Computed values

| crystal | space group | case | theory | DOS near E_F (about ±0.4 eV) [states/eV per atom] |
|---|---|---|---|---|
| Au₃Pd₁₃ | No. 38 | Li(Pd) center (site 1 of 7), 1/26 substitution | GGA-PBEsol | 1.393 |